Q: What does DFT-r2SCAN give for an O atom (bonded to 1 In, 1 Ga and 2 Zn at 1.92 to 2.14 Å) in amorphous InGaZnO4 of low density (4.75 g/cm³) (defect-free, quenched sample 7) (remark: such values missed their lab check; a learned potential made the glass)?
A: The C_Q (e²qQ/h) of ¹⁷O is -2.17 MHz and the quadrupolar asymmetry parameter η<sub>Q</sub> is 0.67.